Calculated properties

At the PBEsol on HSE06 geometries level, interstitial Co in alpha-Al2O3 (R-3c) (charge 0, spin 1/2, about C1 symmetry, nucleus: Al with 5 O at 1.83 to 1.99 Å, 2.38 Å from the atom with the most spin) (remark: this charge is never the stable one) shows a quadrupole coupling eQVzz/h of ²⁷Al of 4.92 MHz and a net spin on the atom (in its Voronoi cell) of -0.012 electrons. At the DD-PBE0 on HSE06 geometries level, the hafnium-vacancy pair (Hf(Al)–Vac(Al)) in w-aluminum nitride (charge +1, spin 3/2, about Cs symmetry, nucleus: Al with 4 N at 1.87 to 1.88 Å, 1.87 Å from the atom with the most spin, mean of 2 alike) (remark: the ground state is unsure) shows a quadrupole coupling eQVzz/h of ²⁷Al of -2.45 MHz and a net spin on the atom (in its Voronoi cell) of 0.000 electrons.